We ran HSE06 on rhombohedral KSr$_3$Cd$_2$Ga$_3$Ge$_{18}$ (R3, rhombohedral) and found that its calculated E$_{gap}$ is 0.41 eV. When rhombohedral Mg$_2$PdAgGeSb (R3m, rhombohedral) is calculated with r²SCAN+rVV10, the E$_f$ is -0.33 eV atom⁻¹. When hexagonal BaMgZn$_4$ (P6/mmm, hexagonal) is calculated with r2SCAN, the density ρ is 5.31 g/cm³, the energy above the lowest-energy combination of other phases is -19 meV/atom, the cohesive energy is 1.84 eV atom⁻¹ and the DOS at the Fermi level is 0.42 per eV per atom. When Fe5AlSi4 (P4/mmm) is calculated with r2SCAN, the density ρ is 6.71 g/cm³, the energy above the lowest-energy combination of other phases is 18 meV/atom, the cohesive energy is 4.84 eV atom⁻¹ and the DOS at the Fermi level is 0.19 per eV per atom.